Simulation summary

Crystal, System, Theory, Remark, Result
polar o-phase (Pca21) HfO₂ (001) film with 4 layers of metal ions and vacuum on both sides, "polar axis [001], positive face: F⁻ added, negative face: O → F, 1 each per 26 Å²", r²SCAN+rVV10, the same calculation in HSE06 missed its lab check; the k-mesh can miss a band edge, "ionisation energy (from the bulk band edge, polarization's positive face) 6.93 eV; ionisation energy (from the bulk band edge, polarization's negative face) 8.01 eV"
a free-standing (-111) film of 5 cation layers cut from monoclinic (P21/c) Hf0.5Zr0.5O2, "Hf and Zr in alternate planes, with 4 H2O taken up on each face per 44 Å² cell", one-shot HSE06 on r²SCAN+rVV10 orbitals and geometries, not checked against measurements; some molecules are loosely bound and turn easily; sensitive to the arrangement of H; the k-mesh can miss a band edge, ionisation energy (face with the higher vacuum level) 6.35 eV; ionisation energy (face with the lower vacuum level) 6.32 eV; electron affinity (face with the higher vacuum level) 0.79 eV; electron affinity (face with the lower vacuum level) 0.75 eV; calculated band gap (counting any surface states) 5.56 eV
unsupported 6-cation-layer slab model of the brookite TiO₂ (100) surface, "indexed with a = 9.2 Å, b = 5.4 Å, c = 5.1 Å, 1 × (O → 2 F) per 28 Å² surface cell on each side", HSE06 on r²SCAN+rVV10 geometries, this method missed its lab check; the k-mesh can miss a band edge, "ionisation energy (from the bulk band edge, mean of both faces) 9.53 eV"
a free-standing (100) film of 8 cation layers cut from tetragonal (P42/nmc) ZrO2, "indexed on a 3.6 × 3.6 × 5.2 Å cell, at -3% biaxial strain, bare", HSE06 on r²SCAN+rVV10 geometries, "not checked against measurements; the film left that phase as it relaxed, and what it became depends on the search; the k-mesh can miss a band edge", ionisation energy (mean of both faces) 7.11 eV; electron affinity (mean of both faces) 2.41 eV; calculated band gap (counting any surface states) 4.70 eV